At the level of a mean-field microkinetic model on optB88-vdW//rev-vdW-DF2 (worse than guessing on published processes), the RhCp(C2H4)2/H2O thermal ALD process for Rh on Rh(100) (doses: 10 Pa for 2 s then 100 Pa for 10 s, with 5 s purges) (remark: this model missed its lab check; the precursor already loosens a ligand as it lands; the model has no sink for the precursor's carbon, so any that stays limits growth; no sign that the precursor is stable; saturation is unsure, as dense layers rebuild the surface) shows a highest temperature of the ALD window (scanned from 50 to 400 °C) of 400 °C.
According to a mean-field microkinetic model on rev-vdW-DF2 (worse than guessing on published processes), thermal ALD of Ir on Ir(100) from Ir(C2H4)2(acac), then O3 (doses: 10 Pa for 2 s then 100 Pa for 10 s, with 5 s purges, acac: acetylacetonate) (remark: this model missed its lab check; the precursor already loosens a ligand as it lands; the model has no sink for the precursor's carbon, so any that stays limits growth; no sign that the precursor is stable; the precursor may go on decomposing, so the real window may end far lower; the film may be impure; near this end, the outcome rests on a by-product's vapour pressure, which is very unsure) has a highest temperature of the ALD window (scanned from 50 to 400 °C) of 350 °C.